Calculated properties

Ir growth on Ir(100) by thermal ALD with alternating Ir(CH2CHCHCH2)Cp and O3 pulses, doses: 10 Pa for 2 s then 100 Pa for 10 s, with 5 s purges | a mean-field microkinetic model on rev-vdW-DF2 (worse than guessing on published processes) (remark: this model missed its lab check; depends on steps whose barriers are unknown; the model has no sink for the precursor's carbon, so any that stays limits growth; etching; that may be false, as this functional puts deposition too far uphill; the outcome rests on a by-product's vapour pressure, which is very unsure; etching may be this functional's error) | net areal density of Ir atoms added per cycle at 400 °C: -4.8 atoms/nm²